Simulation summary

[G0W0@ωB97X-D3(BJ)//ωB97X-D3(BJ)] gaseous Ru(acac)2, name: bis(acetylacetonato)ruthenium (remark: not checked against measurements): binding energy of occupied level 19 (counted from the highest, with levels of like energy grouped) = 14.2 eV, binding energy of occupied level 20 (counted from the highest, with levels of like energy grouped) = 14.2 eV, binding energy of occupied level 21 (counted from the highest, with levels of like energy grouped) = 14.4 eV, binding energy of occupied level 22 (counted from the highest, with levels of like energy grouped) = 14.9 eV, binding energy of occupied level 23 (counted from the highest, with levels of like energy grouped) = 15.1 eV, binding energy of occupied level 24 (counted from the highest, with levels of like energy grouped) = 16.0 eV
[G0W0@ωB97X-D3(BJ)//ωB97X-D3(BJ)] gaseous GaMe(Me-amd), name: (N,N'-dimethylacetamidinato)(methyl)gallium (remark: not checked against measurements): binding energy of occupied level 19 (counted from the highest, with levels of like energy grouped) = 21.3 eV, binding energy of occupied level 20 (counted from the highest, with levels of like energy grouped) = 23.1 eV, binding energy of occupied level 21 (counted from the highest, with levels of like energy grouped) = 24.0 eV, binding energy of occupied level 22 (counted from the highest, with levels of like energy grouped) = 24.1 eV, binding energy of occupied level 23 (counted from the highest, with levels of like energy grouped) = 24.6 eV, binding energy of occupied level 24 (counted from the highest, with levels of like energy grouped) = 24.7 eV
[G0W0@ωB97X-D3(BJ)//ωB97X-D3(BJ)] gaseous NbCl4(NEtMe), name: tetrachloro(ethylmethylamido)niobium (remark: not checked against measurements): binding energy of occupied level 19 (counted from the highest, with levels of like energy grouped) = 24.2 eV, binding energy of occupied level 20 (counted from the highest, with levels of like energy grouped) = 24.3 eV, binding energy of occupied level 21 (counted from the highest, with levels of like energy grouped) = 24.7 eV, binding energy of occupied level 22 (counted from the highest, with levels of like energy grouped) = 24.8 eV, binding energy of occupied level 23 (counted from the highest, with levels of like energy grouped) = 28.7 eV
[G0W0@ωB97X-D3(BJ)//ωB97X-D3(BJ)] gaseous CoI3, name: cobalt triiodide (remark: not checked against measurements): binding energy of occupied level 19 (counted from the highest, with levels of like energy grouped) = 21.7 eV
[G0W0@ωB97X-D3(BJ)//ωB97X-D3(BJ)] gaseous Zn(MeCp), name: (methylcyclopentadienyl)zinc (remark: not checked against measurements): binding energy of occupied level 19 (counted from the highest, with levels of like energy grouped) = 26.8 eV